DFT results

* Hf-Cu-Ga compound Hf2CuGa in Amm2: DFT-r2SCAN states at the Fermi level 0.76 per eV per atom